transition-state theory on rev-vdW-DF2//r²SCAN+rVV10 (no better than guessing on published processes) gives the initial uptake of (2,4-dimethylpentadienyl)(ethylcyclopentadienyl)ruthenium with no inhibitor on Ru(0001) (clean) vs. a-SiO$_2$ (4.1 OH nm⁻²) (P$_{prec}$ = 10 Pa) (remark: this method missed its lab check on sticking probabilities; first steps on ideal surfaces, not a film's selectivity; one patch of a glass that a learned potential made; the slab has a lower form; this approach missed its lab check on selectivity; uptake on Ru(0001) may be too high; uptake on SiO2 is rough) a log10 of the uptake rate ratio of Ru(0001) to SiO$_2$ at 250 °C of 8.1 and a log10 of the uptake rate ratio of Ru(0001) to SiO$_2$ at 350 °C of 6.6.